formula; space group; system; method; mean surface energy of the equilibrium shape, from slabs that a learned potential relaxed and DFT didn't [J/m²]; share of the equilibrium shape on its main form of face, from slabs that a learned potential relaxed and DFT didn't [%]; flatness of the equilibrium shape, from slabs that a learned potential relaxed and DFT didn't; elongation of the equilibrium shape, from slabs that a learned potential relaxed and DFT didn't; sphericity of the equilibrium shape, from slabs that a learned potential relaxed and DFT didn't
Y2Co5B4; Fmmm; -; a learned potential, on slabs that it relaxed and DFT didn't; 2.58; 19; 1.06; 1.04; 0.98
MnNb2O6; Pbcn; -; a learned potential, on slabs that it relaxed and DFT didn't; 1.19; 32; 1.09; 1.09; 0.949
MgZrO3; R3c; face: (0 1 2); a learned potential, on slabs that it relaxed and DFT didn't; 1.95; 37; 1; 1.04; 0.96
ZnZrNb2O8; P2/c; -; a learned potential, on slabs that it relaxed and DFT didn't; 1.10; 33; 1.12; 1.31; 0.904